PBEsol gives KSrMg4 [F-43m] a ΔE$_{f}$ of 0.03 eV atom⁻¹.
SevenNet-l3i5 (machine-learned potential) predicts that orthorhombic CaCu$_{2}$GeS$_{2}$Te$_{2}$ [Fmm2] has a ΔE$_{f}$ of -0.57 eV atom⁻¹.
PET-OMat-S (machine-learned potential) predicts that orthorhombic CGeSi$_{6}$ [Amm2] has a ΔE$_{f}$ of 0.22 eV atom⁻¹.
LDA gives CdZn7S7Se [P3m1] (remark: doubtful: it includes the strain energy of another functional's geometry) a ΔE$_{f}$ of -0.81 eV atom⁻¹.
HSE06 gives Li4NF [R-3m] a ΔE$_{f}$ of -1.20 eV atom⁻¹.
HSE06 predicts that Ti2Ru3Sn [P-3m1] has a ΔE$_{f}$ of -0.91 eV atom⁻¹.
r2SCAN predicts that monoclinic Al$_{2}$Cu$_{2}$O$_{3}$S [Cm] has a ΔE$_{f}$ of -1.75 eV atom⁻¹.
PBEsol gives rhombohedral BiKTe$_{2}$ [R$\bar{3}$m] a ΔE$_{f}$ of -0.60 eV atom⁻¹.
PET-OMat-S (machine-learned potential) predicts that tetragonal BNiRh$_{2}$Y [P4/mmm] has a ΔE$_{f}$ of -0.71 eV atom⁻¹.
WC gives L12 Pd$_{3}$Pt [Pm$\bar{3}$m] a ΔE$_{f}$ of -0.02 eV atom⁻¹.
HSE06 predicts that rhombohedral Mg$_{3}$Te$_{7}$Zn$_{4}$ [R3m] has a ΔE$_{f}$ of -0.79 eV atom⁻¹.
LDA predicts that GaPS2Se2 [C2] (remark: doubtful: it includes the strain energy of another functional's geometry) has a ΔE$_{f}$ of -0.36 eV atom⁻¹.
WC predicts that BaSrSb [P4/nmm] has a ΔE$_{f}$ of -0.91 eV atom⁻¹.
r²SCAN+SOC predicts that monoclinic AgAuTe$_{2}$ [C2/m] has a ΔE$_{f}$ of -0.09 eV atom⁻¹.
PET-OMat-S (machine-learned potential) predicts that rhombohedral Al$_{4}$Bi$_{3}$In$_{3}$P$_{4}$ [R3m] has a ΔE$_{f}$ of -0.18 eV atom⁻¹.
PET-OMat-S (machine-learned potential) gives orthorhombic ordered Mg$_{0.5}$Hg$_{0.5}$Te [Pmn2$_{1}$] a ΔE$_{f}$ of -0.51 eV atom⁻¹.